Computed values

Compound	Space group	Case	Functional	Remark	Result	experimental value
alpha-rhombohedral boron	-	biaxial ε_∥ = +1.6%, (11-20) plane	GLLB-SC	-	hole mass (harmonic mean over directions) 0.305 m_e	unstrained B (β-rhombohedral, R-3m): hole mass = 1.8 m_e
defect chalcopyrite HgGa2Se4	I-4	+2% uniaxial strain along [001]	GGA-PBEsol	-	hole mass (harmonic mean over directions) 0.212 m_e; energy relative to the unstrained cell 0.933 meV/atom; uniaxial stress, positive in tension 0.632 GPa	-
ordered Cs0.5Rb0.5Te0.5Se0.5	P3m1	-	PBEsol+D3(BJ)	-	hole mass (harmonic mean over directions) 1.854 m_e	-
GaN2Y	C2/m	using the YInN2 cell parameters	r2SCAN meta-GGA	doubtful	hole mass (harmonic mean over directions) 0.388 m_e	-
GaCl2	Cm	-	r2SCAN meta-GGA	-	hole mass (harmonic mean over directions) 0.852 m_e	-
CsLaS2	R-3m	-	r2SCAN meta-GGA	doubtful	hole mass (harmonic mean over directions) 0.845 m_e	-
ordered Sc0.6Ga0.4N	I-4m2	biaxial ε_∥ = -1.2%, (001) plane	r2SCAN meta-GGA	-	hole mass (harmonic mean over directions) 1.004 m_e; energy relative to the unstrained cell 2.283 meV/atom; mean in-plane stress, positive in tension -2.319 GPa	-
CClN	Pmmn	1.5 GPa	r2SCAN+D3(BJ)	doubtful	hole mass (harmonic mean over directions) 2.596 m_e	-
ordered Sr2Zn0.5Cd0.5Si2OS6	P-4	-	r2SCAN+rVV10	-	hole mass (harmonic mean over directions) 1.233 m_e	-
GaLa3O9Y2	P3m1	-	GGA-PBEsol	-	hole mass (harmonic mean over directions) 6.534 m_e	-
tin monoxide	Pca21	+3% uniaxial deformation along [100]	WC	-	hole mass (harmonic mean over directions) 0.869 m_e	-
BiCuO8W2	P1	5 GPa	GGA-PBEsol	doubtful	hole mass (harmonic mean over directions) 3.069 m_e	-
LiCoF4	Cmmm	-	r2SCAN meta-GGA	not the ground state; doubtful	hole mass (harmonic mean over directions) 4.160 m_e	-
FInO3Se	P-1	-	vdW-DF-cx	-	hole mass (harmonic mean over directions) 2.689 m_e	-
CaPbHgO2Cl2	Cm	-	GGA-PBEsol	doubtful	hole mass (harmonic mean over directions) 1.655 m_e	-
SSe5SnZr2	P3m1	-	TASK	-	hole mass (harmonic mean over directions) 0.358 m_e	-